r²SCAN+rVV10 predicts that the removal of one surface atom as AuBr2(g) on initially bare Au(100), after adsorbing 17.8 Br per nm² (1.34 nm² cell) (remark: not checked against measurements; a rebuilt layer, which a real surface needn't reach; an upper bound) has a minimum removal energy over the sites sampled, any ligands coming from the surface of 1.35 eV. r²SCAN predicts that a Zn atom (bonded to 3 O; to 5 O without the defect; 1.78 Å from the defect) at an O vacancy (charge 0; the missing O was bonded to 1 Ga and 2 Zn; nearest metals Zn at 1.6 Å, Ga at 1.7 Å, Zn at 1.8 Å, Zn at 2.7 Å and Zn at 3.3 Å) in InGaZnO₄ (amorphous) (remark: such values missed their lab check; a learned potential made the glass) has a ⁶⁷Zn C_Q of -22.5 MHz and an asymmetry parameter η of the electric field gradient tensor of 0.78. r²SCAN-D4/SMD//B3LYP-D4 gives the Si-O hydrolysis step in acidic wet etching of SiO₂ (modeled by the SiF₃-OSiH₃ cluster) with aqueous H₃O⁺ (3 further explicit waters, etchant at 1 mol/L, associative path) (remark: this method missed its lab check; probably too high, as the hydronium must stay beside the bond) a ΔG‡ at 25 °C (maximum rise in G from the reactants or any prior minimum) of 60.6 kJ mol⁻¹ and a log10 of the Eyring rate constant per bond (s⁻¹) at 25 °C and 1 M etchant of 2.2. r²SCAN-D4//PBE0-D3(BJ) gives the gas-phase reaction MoF2(OH)3 → MoF2(OH)2 + OH (remark: not checked against measurements) a BDE at 298 K of 358.8 kJ mol⁻¹. harmonic transition-state theory on optB88-vdW//rev-vdW-DF2 gives the reaction Ti(NH)Br2* → Ti(HBr)NBr* on N/Ti-terminated TiN(100) (remark: the same calculation in rev-vdW-DF2 missed its lab check on barriers) a log10(k1/s⁻¹), forward step, T = 200 °C of -17.0, a log10(k1/s⁻¹), forward step, T = 300 °C of -11.7, a log10(k1/s⁻¹), forward step, T = 400 °C of -7.9 and a log10 of the reverse rate constant in s⁻¹ at 300 °C of 11.6. HSE06 on r²SCAN geometries gives a Zn atom (neighbours O at 1.87, 1.89 and 2.09 Å; nearest metal Ga at 2.97 Å; 2.06 Å from the defect) at an O vacancy (charge +1; the missing O was bonded to 1 In, 1 Ga and 2 Zn; nearest metals Ga at 1.7 Å, Zn at 2.1 Å, Zn at 2.2 Å, In at 2.4 Å and Zn at 3.5 Å) in amorphous indium gallium zinc oxide with an atomic ratio of In:Ga:Zn = 4:2:3 (remark: a learned potential made the glass; this form is never the stable one in HSE06) an atomic s spin population ρs in the PAW sphere of 0.006 electrons, a p-electron spin moment of the atom within its PAW sphere of 0.016 electrons and a d-projected spin population within the atomic PAW sphere of 0.017 electrons. r²SCAN predicts that Cl interstitial in amorphous In-Ga-Zn-O (In:Ga:Zn = 5:1:6) (at a site where it rests at charge -1 as a chloride ion, with Cl bonded to Ga at 2.56 Å, Zn at 2.61 Å, Zn at 2.75 Å, In at 2.87 Å, In at 2.97 Å, Fermi level at the conduction band minimum, against ½Cl2) (remark: a learned potential made the glass; not checked against measurements; one site in one model) has an E_form, charge state -1 of -0.66 eV. transition-state theory on r²SCAN+rVV10 gives the reaction Ru(tmm)(CO)3 → Ru(tmm)(CO)2* + CO (Ru(tmm)(CO)3 = tricarbonyl(trimethylenemethane)ruthenium) at a full inhibitor layer of 1,3-dimethylimidazol-2-ylidene (bound by IMe + H* → C5H9N2*; 0.7 per nm²) on SiOCH model surface of methylated a-SiO₂ (2.8 Si-CH₃/nm², 1.4 OH/nm²) (1.45 nm² cell, gas at 10 Pa) (remark: not checked against measurements; one patch of a glass that a learned potential made; the slab may have a lower form; with estimated vibrations) an Arrhenius-form activation energy for release of the gaseous product from the surface at 250 °C of 0.17 eV, a lg(A/s⁻¹), desorption of the gaseous product, T = 250 °C of 14.0 and a log10(k_des/s⁻¹) of the gaseous product at 250 °C of 12.4. RPBE gives diffusion of the Si vacancy along the coincidence interface of Pnma NiSi(010) with Ta-terminated WC-type TaN(0001) (matched at 5:19 surface cells, rotated by 7.4°, TaN strained by 3.5% and -3%) (remark: the same calculation in r2SCAN missed its lab check; an idealized interface) a migration energy barrier in the [100] direction of 1.20 eV, a migration energy barrier in the [001̄] direction of 1.20 eV, a lowest-direction migration energy relative to bulk of 0.31 eV and a migration barrier in the easiest direction minus the bulk's, plus the segregation energy of -0.45 eV. optB88-vdW//r²SCAN+rVV10 predicts that benzotriazole adsorbed on bare Mo(110) surface (1.12 nm² cell) (remark: not checked against measurements) has an E_ads of the molecule (negative = bound) of -3.49 eV. r²SCAN+rVV10 predicts that the reaction Si-N + HF → Si-F + H-N of one molecule with one Si-N bond in amorphous Si3N4 (at one 1.66 Å bond picked for a low transition state, with the attacked Si bonded to 4 N, and the leaving N to 3 Si at angles of 113° and 121° to the bond, with the molecule beside it, before it reacts) (remark: a learned potential made the glass) has a distance of the departing nitrogen atom from the attacked silicon atom of 1.66 Å, a r(Si_attacked–F_molecule) of 2.31 Å, a separation of the migrating hydrogen from the molecule-derived fluorine of 0.98 Å and a separation between the departing nitrogen and the hydrogen being transferred of 2.41 Å. rev-vdW-DF2 predicts that a single Cl atom adsorbed on the bare (001) surface of W₂N in the tetragonal β-Mo₂N structure (remark: the same calculation in r2SCAN+rVV10 missed its lab check on barriers; the surface is metastable, as it has a lower form) has a lowest hopping diffusion barrier of 0.141 eV. r²SCAN-D4//PBE0-D3(BJ) predicts that the gas-phase reaction In(nPr)3 → In(nPr)2 + nPr (remark: not checked against measurements) has a BDE at 298 K of 218.2 kJ mol⁻¹. PBE0-D3(BJ)//ωB97X-D3(BJ) gives the GaCl + H⁺ + 2e⁻ channel in the electron ionization of gas-phase GaHCl (remark: not checked against measurements) a 0 K thermochemical threshold energy of 14.60 eV. RPBE//r²SCAN+rVV10 predicts that a full inhibitor layer of butanethiol (bound by BuSH → C4H9S* + ½ H2) on bare Ru(0001) surface (1.57 nm² cell, 5.7 molecules per nm²) (remark: r2SCAN+rVV10 missed its lab check on layers' densities and losses) has a mean reaction energy, ΔE_rxn, per molecule of -0.79 eV and a reaction energy of putting back the most weakly held molecule of 0.09 eV. RPBE on rescaled r²SCAN geometries predicts that a neutral P vacancy in MoP in P-6m2 (removed P referred to the pure element) (remark: not checked against measurements) has a defect formation energy of 2.77 eV. r²SCAN+rVV10//rev-vdW-DF2 gives the reaction BBB* → B2* + B* on Rh(111) (remark: not checked against measurements; the slab's lower magnetic state isn't used) a reaction energy with each species adsorbed separately of 0.01 eV. DD-PBE0 on HSE06 geometries predicts that the oxygen–carbon complex (Oᵢ–C_Al) in alpha-Al₂O₃ in R3̄c (charge +2, spin 1/2, about C1 symmetry, nucleus: O with 3 Al at 1.86 to 1.93 Å and 1 O at 2.08 Å, with the most spin) has an isotropic ¹⁷O HFCC of -72.9 MHz, an axial component of the ¹⁷O hyperfine tensor, (A∥ − A_iso)/2 of -127 MHz, a ¹⁷O CQ of -12.6 MHz and a net spin within the atom's Voronoi cell of 0.787 electrons. scalar-relativistic Hartree-Fock gives the Si–Sn pair (neutral atoms, isolated) (lowest electronic state found, classical scattering by the repulsive part of the potential, by centre-of-mass energy) (remark: not checked against measurements) an elastic momentum-transfer cross section Qm at 100 eV of 3.93 Å², an elastic momentum-transfer cross section Qm at 300 eV of 2.37 Å² and an elastic momentum-transfer cross section Qm at 1000 eV of 1.23 Å². RPBE-D3(0) on r²SCAN+rVV10 geometries predicts that a single N atom on a freestanding h-BN monolayer with one B vacancy (remark: r2SCAN+rVV10 missed the one such barrier measured; changing places with one of the sheet's atoms may be far easier; partly strain, at r2SCAN+rVV10's lattice constant) has an energy at the translocation transition state referenced to the gas-phase atom of -7.62 eV, an energy relative to ½ N2 (at the transition state for passing through) of -2.59 eV and an energy relative to an adatom on the pristine sheet (at the transition state for passing through) of -7.21 eV. r²SCAN with semicore states predicts that a Ga atom (bonded to 5 O at 1.93 to 2.00 Å) in amorphous indium gallium zinc oxide with an atomic ratio of In:Ga:Zn = 4:1:1 (defect-free, quenched sample 1) (remark: such values missed their lab check; a learned potential made the glass) has a C_Q (e²qQ/h) of ⁷¹Ga of 28.7 MHz. rev-vdW-DF2 gives a layer of adsorbed CH3C(NCH3)2 on the Ni/Si-terminated NiSi(111) slab (1.16 nm² cell, Me-amd: N,N'-dimethylacetamidinate) a work function Φ at 3.5 nm⁻² of 1.84 eV and a Bader net charge per adsorbed species (mean) at 3.5/nm² of -0.84 e. rev-vdW-DF2//r²SCAN+rVV10 predicts that the reaction [C4H9S]* + MoO2Cl2 → Cl* + [C4H9S]MoO2Cl at a full inhibitor layer of butanethiol (bound by BuSH + OH* → C4H9S* + H2O; 4.1 per nm²) on amorphous WO3 with 4.1 OH per nm² (a model of tungsten's native oxide) (1.46 nm² cell) (remark: not checked against measurements; from a constrained structure, not a true saddle; one patch of a glass that a learned potential made) has a transition-state energy referenced to the reactants at infinite separation of 0.97 eV and a transition-state energy relative to the adsorbed state of 1.56 eV. r²SCAN+rVV10//rev-vdW-DF2 predicts that the reaction cyclo[CCHCHCHCHCHCHCH]* → CHCHCHCHCCHCHCH* on Al-terminated θ-CuAl2(001) (remark: not checked against measurements) has a reaction energy with each species adsorbed separately of -0.56 eV.